Calculated properties

We ran GGA-PBEsol on Hf₂TiPd₂Ni₂Sb₄ (Pm) (external pressure of 4 GPa) and found that its cell volume per atom is 18.1 Å3/atom.

When C4H6N2Se4 (P-1) (at 1 GPa) is calculated with HSE06+D3, the cell volume per atom is 12.9 Å3/atom.